DFT results

* ZnBeCaTe3 [P3m1]: r²SCAN E_f -0.76 eV/atom
* Zn4BeS5 [R3m]: GGA-PBEsol E_f -0.86 eV/atom
* SrBaGe [F-43m]: MS2 E_f -0.49 eV/atom
* Al7P4Sb2As [P1]: BEEF-vdW E_f -0.45 eV/atom